Computed values

H2O adsorbed on a full inhibitor layer of CF3COOH (bound by CF3COOH + OH* → C2O2F3* + H2O; 3.4 per nm²) on a-SiO2 with a surface OH coverage of 4.1 per nm² (1.45 nm² cell, gas at 10 Pa) was studied in transition-state theory on optB88-vdW//r2SCAN+rVV10 (remark: r2SCAN+rVV10 missed its lab check on layers' densities and losses; one patch of a glass that a learned potential made; the slab has a lower form), where its base-10 logarithm of the equilibrium fractional coverage of the intact adsorbate at 250 °C, without reactions equals -6.6.

The reaction C6H5* + H2 → C6H6 + H* at a full inhibitor layer of C6H6 (bound by C6H6 → C6H5* + ½ H2; 2.6 per nm²) on bare (110) face of molybdenum (1.54 nm² cell, gas at 10 Pa) was studied in transition-state theory on rev-vdW-DF2//r2SCAN+rVV10 (remark: r2SCAN+rVV10 missed its lab check on layers' densities and losses), where its Arrhenius activation energy for desorption of the gaseous product at 250 °C equals 2.05 eV and its log10 k_des (k_des in s⁻¹) for the gaseous product at 250 °C equals -2.4.

Within optB88-vdW//r2SCAN+rVV10, HfCl4 adsorbed on a full inhibitor layer of octylphosphonic acid (bound by OctPO3H2 + OH* → PC8H17O3* + H* + H2O; 5.0 per nm²) on a-HfO2 with a surface OH coverage of 6.7 per nm² (1.19 nm² cell) (remark: not checked against measurements; one patch of a glass that a learned potential made; the reference layer relaxed to a lower form) is found to have a molecular adsorption energy, E(surface + molecule) − E(surface) − E(molecule) of -0.49 eV.

The reaction HfI4 → HfI3* + I* at a full inhibitor layer of aniline (bound by aniline → C6H6N* + ½ H2; 2.7 per nm²) on bare (110) face of tungsten (1.48 nm² cell, gas at 10 Pa) was studied in transition-state theory on rev-vdW-DF2//r2SCAN+rVV10 (remark: not checked against measurements; a higher saddle may lie on the way; the product can fall back, so it assumes a further step that takes 1 s; with estimated vibrations), where its log10(r_net / s⁻¹) per site at 150 °C, competing reactions neglected equals 0.4, its log10(r_net / s⁻¹) per site at 250 °C, competing reactions neglected equals -2.4 and its log10(r_net / s⁻¹) per site at 350 °C, competing reactions neglected equals -4.3.

Within transition-state theory on r2SCAN+rVV10, bis(ethylcyclopentadienyl)ruthenium adsorbed on a full inhibitor layer of (dimethylamino)dimethyl(octyl)silane (bound by SiMe2(nOct)(NMe2) → SiC12H28N* + ½ H2; 1.9 per nm²) on bare (0001) face of ruthenium (1.57 nm² cell, gas at 10 Pa) (remark: not checked against measurements; the inhibitors move aside, over an unknown barrier; with estimated vibrations) is found to have a base-10 logarithm of the equilibrium fractional coverage of the intact adsorbate at 250 °C, without reactions of -5.1.

The reaction [C4H7O2]* + Ru(EtCp)2 → EtCp* + [C4H7O2]Ru(EtCp)* (Ru(EtCp)2 = bis(ethylcyclopentadienyl)ruthenium) at a full inhibitor layer of butanoic acid (bound by nPrCOOH → C4H7O2* + ½ H2; 5.6 per nm²) on TiN (100), bare (1.78 nm² cell, gas at 10 Pa) was studied in transition-state theory on r2SCAN+rVV10 (remark: not checked against measurements; from a constrained structure, not a true saddle; with estimated vibrations), where its log10(ν / s⁻¹) of the reaction out of the adsorbed state at 250 °C equals 13.5 and its lg(k/s⁻¹) for the reaction starting from the adsorbed state, 250 °C equals -61.8.

(cyclopentadienyl)tris(dimethylamido)hafnium adsorbed on β-Si3N4(0001) with 6.0 Cl and 6.0 NH per nm² (1.50 nm² cell) was studied in r2SCAN+rVV10, where its closest H···Cl contact, H of the molecule to Cl of the surface equals 2.80 Å and its sum of the Bader net atomic charges over the adsorbed molecule equals 0.01 e.

Within transition-state theory on optB88-vdW//r2SCAN+rVV10, tetrakis(ethylmethylamido)hafnium adsorbed on bare (0001) face of cobalt (1.47 nm² cell, gas at 10 Pa) (remark: not checked against measurements) is found to have a base-10 logarithm of the equilibrium fractional coverage of the intact adsorbate at 250 °C, without reactions of 0.0.

The reaction [C6H6N]* + CoCp(CO)2 → C5H5* + [C6H6N]Co(CO)2 (CoCp(CO)2 = dicarbonyl(cyclopentadienyl)cobalt) at a full inhibitor layer of aniline (bound by aniline → C6H6N* + ½ H2; 5.4 per nm²) on bare Cu(111) (1.48 nm² cell, gas at 10 Pa) was studied in transition-state theory on optB88-vdW//r2SCAN+rVV10 (remark: not checked against measurements; from a constrained structure, not a true saddle; the top may be a constrained point on the way into the layer; with estimated vibrations), where its lg(k/s⁻¹) for the reaction starting from the adsorbed state, 250 °C equals -61.4.

Within optB88-vdW//r2SCAN+rVV10, HfCl4 adsorbed on a full inhibitor layer of aniline (bound by aniline → C6H6N* + ½ H2; 3.0 per nm²) on bare (111) face of rhodium (0.99 nm² cell) (remark: not checked against measurements; its electronic state is in doubt; r2SCAN+rVV10's magnetism here may be an artefact) is found to have a molecular adsorption energy, E(surface + molecule) − E(surface) − E(molecule) of -1.24 eV.

Within transition-state theory on rev-vdW-DF2//r2SCAN+rVV10, H2 adsorbed on amorphous MoO3 slab with 4.1 OH per nm², standing in for the native oxide on Mo, on which O-H* + MoF6 → O-MoF5* + HF has taken place (1.46 nm² cell, gas at 10 Pa) (remark: not checked against measurements; one patch of a glass that a learned potential made; the precursor's own reaction is doubtful) is found to have a base-10 logarithm of the equilibrium fractional coverage of the intact adsorbate at 250 °C, without reactions of -7.4.

H2 adsorbed on hydroxylated monoclinic ZrO2(-111), with 4.5 bridging OH per nm², carrying the product of O-H* + Ru(EtCp)(dmpd) → O-Ru(EtCp)* + Hdmpd (1.33 nm² cell, gas at 10 Pa) was studied in transition-state theory on ωB97M-V//r2SCAN+rVV10 (remark: not checked against measurements; includes a rearrangement of the surface), where its base-10 logarithm of the equilibrium fractional coverage of the intact adsorbate at 250 °C, without reactions equals -9.1.

Within transition-state theory on HSE06-D3(BJ)//r2SCAN+rVV10, the reaction Ru(dmbd)(CO)3 → Ru(dmbd)(CO)2* + CO (Ru(dmbd)(CO)3 = tricarbonyl(2,3-dimethylbutadiene)ruthenium) on amorphous InGaZnO4 with 6.9 OH per nm² (1.16 nm² cell, gas at 10 Pa) (remark: r2SCAN+rVV10 missed its lab check on sticking probabilities; one patch of a glass that a learned potential made; the slab has a lower form) is found to have an Arrhenius activation energy of the reaction from the adsorbed state at 250 °C of 1.64 eV, a lg(k/s⁻¹) for the reaction starting from the adsorbed state, 250 °C of -3.1, a log kb (base 10, backward reaction, s⁻¹) at 250 °C of 6.2 and a base-10 logarithm of the reactive sticking coefficient, 250 °C of -13.0.

Tetraisopropoxohafnium adsorbed on uncovered cubic TaN(100) in a distorted form (1.54 nm² cell) was studied in r2SCAN+rVV10 (remark: the ideal slab's distortion is peculiar to this cell), where its change in surface dipole moment per simulation cell upon adsorption (positive when its positive end faces outward) equals 0.50 e Å, its work function change upon adsorption equals -0.74 eV, its ZPE correction to the adsorption energy equals 0.05 eV and its ΔS_ads^harm at 250 °C, 1 bar equals -294 J/(mol K).

The reaction N-H* + Hf(MeCp)2Me(OMe) → N-Hf(MeCp)2Me* + MeOH (Hf(MeCp)2Me(OMe) = methoxo(methyl)bis(methylcyclopentadienyl)hafnium) on amorphous Si2N2O with 1.7 NH2, 3.4 OH and 3.4 NH per nm² (1.18 nm² cell) was studied in rev-vdW-DF2//r2SCAN+rVV10 (remark: r2SCAN+rVV10 missed its lab check on barriers; its edge-sharing tetrahedra may be unusually reactive; one patch of a glass that a learned potential made; the slab has a lower form), where its barrier height measured from the adsorbed state equals 1.31 eV and its ETS − E(separated reactants) equals 0.27 eV.

Within transition-state theory on ωB97M-V//r2SCAN+rVV10, the reaction F* + HfCl4 → Cl* + HfFCl3 at a full inhibitor layer of (dimethylamino)trimethylsilane (bound by SiMe3(NMe2) → SiMe3(NMe2)*; 0.9 per nm²) on amorphous Al2O3 with 7.2 × 10¹⁴ F atoms/cm² (1.11 nm² cell, gas at 10 Pa) (remark: not checked against measurements; from a constrained structure, not a true saddle; one patch of a glass that a learned potential made; the slab has a lower form; with estimated vibrations) is found to have a log10(r_net / s⁻¹) per site at 150 °C, competing reactions neglected of 1.2, a log10(r_net / s⁻¹) per site at 250 °C, competing reactions neglected of 3.9 and a log10(r_net / s⁻¹) per site at 350 °C, competing reactions neglected of 4.0.

The reaction Hf(MeCp)2Me(OMe) → HfC13H17O(Cl)* + CH3* (in which the surface's Si-Cl bond parts, with what it took from the surface in brackets; Hf(MeCp)2Me(OMe) = methoxo(methyl)bis(methylcyclopentadienyl)hafnium) on Si(100)-(2×1), with one Cl on each dimer atom (1.18 nm² cell, gas at 10 Pa) was studied in transition-state theory on r2SCAN+rVV10 (remark: this method missed its lab check on sticking probabilities; a product has no bond to the surface, and might desorb; with estimated vibrations), where its log10(r_net / s⁻¹) per site at 150 °C, competing reactions neglected equals -17.6, its log10(r_net / s⁻¹) per site at 250 °C, competing reactions neglected equals -14.8, its log10(r_net / s⁻¹) per site at 350 °C, competing reactions neglected equals -12.9 and its log10(r_net / s⁻¹) per site at 450 °C, competing reactions neglected equals -11.4.

H2 adsorbed on MoOCl4-reacted AlN(0001) (N-H* → N-MoOCl3*, HCl byproduct) with an initial termination of NH2 on 3/4 and NH3 on 1/4 of the top Al sites (1.00 nm² cell) was studied in rev-vdW-DF2//r2SCAN+rVV10 (remark: not checked against measurements; the polar slab has an unscreened field; the precursor's own reaction is doubtful), where its molecular adsorption energy, E(surface + molecule) − E(surface) − E(molecule) equals -0.11 eV.